formula; symmetry; method; remark; heat of formation [eV/atom]; lab value
Sc5NbRu8In2; P2/m, No. 10; hybrid DFT (HSE06); -; -0.62; -
Cu3Au-type Pd3Sn; -; DFT (r2SCAN); -; -0.51; -
Rb2TaBr6; Fm-3m; SCAN; doubtful: it includes the strain energy of another functional's geometry; -1.58; -
In2Te3; Fdd2; DFT (r2SCAN); doubtful: it includes the strain energy of another functional's geometry; -0.25; In2Te3 (F-43m): formation enthalpy = -45.8 kcal/mol (298 K)
CrMoFe2As4; Pm; DFT (r2SCAN); -; -0.18; -
CaPdSb; P63/mmc, No. 194; r2SCAN+SOC; -; -0.95; -
SrMoWS6; C2/c, No. 15; hybrid DFT (HSE06); -; -0.84; -
Au2SnBi; P3m1; BEEF-vdW; -; -0.07; -
HfMnPd6; P4/mmm, No. 123; DFT (r2SCAN); -; -0.64; -
YbAu2; Fd-3m, No. 227; TPSS; doubtful: it includes the strain energy of another functional's geometry; -0.71; -
LaLuSi2; Amm2, No. 38; hybrid DFT (HSE06); -; -0.78; -
BaAg2GeS4; I222, No. 23; PET-OMAD-S (machine-learned potential); -; -0.80; -
Hf4Pt3Ag; Pm, No. 6; SevenNet-0 (machine-learned potential); -; -0.86; -
WRuCo; P63/mmc, No. 194; DFT (PBEsol); -; -0.04; -
CaZrTi2O7; C2, No. 5; hybrid DFT (HSE06); -; -3.38; CaZrTi2O7 (zirconolite, C2/c): formation enthalpy = -3713.8 kJ/mol (298.15 K, oxide melt solution calorimetry)
Ru2Co2Ni5; C2/m, No. 12; BEEF-vdW; doubtful: it includes the strain energy of another functional's geometry; 0.13; -
Ga7As6Sb; R3m; vdW-DF-cx; doubtful: it includes the strain energy of another functional's geometry; -0.28; -
AuTlCl4; C2/m, No. 12; SCAN; doubtful: it includes the strain energy of another functional's geometry; -0.73; -
TaAu5; Cmmm; SCAN+rVV10; -; 0.00; -
InCuPbS3; Ama2, No. 40; PET-OMat-S (machine-learned potential); -; -0.41; -
Ba2CdZnO2S2; P3m1, No. 156; DFT (LDA); -; -1.98; -
PdAuIn; I4mm, No. 107; DFT (LDA); doubtful: it includes the strain energy of another functional's geometry; -0.32; -
W2Ir6SiGe3; I4mm, No. 107; DFT (r2SCAN); -; -0.13; -
RuPd4NiSi3; Amm2, No. 38; optB86b-vdW; doubtful: it includes the strain energy of another functional's geometry; -0.55; -
Sc2S2Se; Immm, No. 71; DFT (r2SCAN); -; -2.12; -
Mn2CoPt; P4/mmm; RPA@PBEsol; doubtful: it includes the strain energy of another functional's geometry; -0.27; -
Y2WMoSn2C; Cm, No. 8; SOGGA; doubtful: it includes the strain energy of another functional's geometry; -0.38; -
Sc3BiS2; Immm, No. 71; DFT (LDA); doubtful: it includes the strain energy of another functional's geometry; -1.62; -
RhNi; I41/amd; MACE-MPA-0 (machine-learned potential); -; 0.02; -
Fe2Ni3Pd4; C2/m, No. 12; hybrid DFT (HSE06); doubtful: it includes the strain energy of another functional's geometry; -0.26; -
Ir2Si; Fm-3m, No. 225; DFT (r2SCAN); -; -0.54; -
Y2MnRu2; Immm; DFT (r2SCAN); -; -0.31; -